Q: What does GGA-PBEsol give for ilmenite-type manganese metagermanate?
A: The wavenumber of the lowest-lying optical phonon at the Brillouin zone centre (negative if imaginary) is 147.5 cm-1.

Q: What does optPBE-vdW give for AlB2-type zirconium boride?
A: The wavenumber of the lowest-lying optical phonon at the Brillouin zone centre (negative if imaginary) is 439.6 cm-1.

Task: estimate the r²SCAN result for Si$_{2}$CN$_{4}$ (space group Aea2, No. 41) (biaxial ε$_{∥}$ = -0.5%, (001) plane).
Answer: wavenumber of the lowest-lying optical phonon at the Brillouin zone centre (negative if imaginary) 88.73 cm-1, mean high-frequency relative permittivity 3.342 and directionally averaged long-wavelength refractive index 1.828

Q: What does PET-MAD-S 1.6 (machine-learned potential) give for SrCaAu$_{2}$Zn (space group Imm2, No. 44)?
A: The wavenumber of the lowest-lying optical phonon at the Brillouin zone centre (negative if imaginary) is 54.92 cm-1.